compound & space group & system & theory & remark & conduction-band effective mass [m_e] \\
\hline
bismuth sulfide bromide & P21/m, no. 11 & 2D sheet, number of layers: 2 & HISS & - & 0.28 \\
Zr3HfSe8 & R-3m, no. 166 & 2D sheet, 1-layer & r2SCAN+D3(BJ) & - & 0.37 \\
PtSnZrS6 & Cm, no. 8 & - & HSE06 & - & 0.94 \\
Sr2YSbO6 & R-3 & - & r2SCAN+D3(BJ)-ATM & - & 0.43 \\
SbSeO & C2, no. 5 & 2D sheet, number of layers: 2 & rVV10 & - & 0.53 \\
Ag6RbCsS4 & C2/m, no. 12 & - & r2SCAN & - & 0.46 \\
SnPbCdZnRb4 & Cm, no. 8 & - & vdW-DF-cx & doubtful: the gap is so narrow that the bands may be inverted & 0.41 \\
AgYCaTe3 & Cmcm, no. 63 & - & PBEsol & - & 0.58 \\
W2SeTe3 & P2/m, no. 10 & - & TASK & - & 0.56 \\
VCs3O2S2 & Imm2, no. 44 & - & PBEsol & - & 1.71 \\
Ba2PbBr3I3 & P-62m & - & LDA & - & 0.66 \\
TlCaI3 & P21/m, no. 11 & 2D sheet, number of layers: 2 & r2SCAN+rVV10 & - & 0.92 \\
Al2PSb & Fdd2, no. 43 & - & HSE06 & doubtful & 0.32 \\
Cs4Se2TeS3 & P1, no. 1 & - & PBEsol & - & 0.53 \\
Zn3MgCd2O6 & Cm, no. 8 & - & SCAN+rVV10 & - & 0.18 \\
AcFBrI & R3m, no. 160 & 2D sheet, number of layers: 2 & r2SCAN+D3(BJ)+SOC & - & 0.58 \\
GaInSTe & R3m, no. 160 & - & r2SCAN+D3(BJ) & - & 0.15 \\
NiMnS2O8 & P-3m1, no. 164 & - & PBEsol & doubtful & 4.28 \\
Mg2SrI6 & C2/m, no. 12 & - & LDA & - & 0.38 \\
ZIS & P-42m, no. 111 & - & r2SCAN & - & 0.20 \\
GaAl2Li4BSe8 & C2, no. 5 & - & r2SCAN & - & 0.46 \\
AgP2BiSe6 & R-3, no. 148 & 2D sheet, number of layers: 2 & r2SCAN+D3(BJ) & doubtful & 0.23 \\
CdZnGe2N4 & Pc, no. 7 & - & PBEsol & - & 0.16 \\
Bi2CuCs5 & R-3m, no. 166 & - & r2SCAN & - & 0.19 \\
Rb2CdSnCl6 & R-3 & - & TASK & - & 0.39 \\
IrAsTe & Pca21 & - & r2SCAN & - & 0.79 \\
antifluorite dimagnesium carbide & - & - & SG4 & - & 0.25 \\
Ge2SeTe & Pmc21, no. 26 & - & GLLB-SC & - & 0.26 \\
Cd3MgSeSTe2 & Cm, no. 8 & - & LDA & - & 0.09 \\
RuOsP4 & P2/m, no. 10 & - & HSEsol+SOC & - & 0.68 \\
InAl4PAs4 & Cm & - & optB86b-vdW & doubtful & 0.34 \\
BaBiSbO4 & C2/m & - & PBEsol+D3 & - & 2.03 \\